Calculated properties

- shorted metal-ferroelectric-metal structure of Pca2_1 ZrO2(001) with Ti-terminated TiN(111) as top and bottom electrodes, 8 cation planes thick, rock-salt TiN strained to fit the film, abrupt single-domain model, polarization counted from cubic fluorite, with 1/2 N added for each outermost cation at its top interface, polarized away from the top interface: PBEsol with a finer k-mesh on r²SCAN+rVV10 geometries (remark: not checked against measurements; includes any change in the interface's reconstruction) energy relative to the stoichiometric interface (N2 reference at 0 K, uncorrected) -3.43 eV per N added